Calculated properties

The (100) surface of Pd8SbSe2 [C2/m] (13.9 Å film) was studied in HSE06 hybrid DFT (remark: doubtful: it includes the strain energy of another functional's geometry), where its surface energy σ equals 0.50 J/m^2.